r2SCAN meta-GGA run on tetragonal intermetallic TiCu3Al4 in P4/mmm finished: calculated energy gap = 0.00 eV
r2SCAN meta-GGA run on CsMg2Cd2Bi3 in P4mm finished: calculated energy gap = 0.23 eV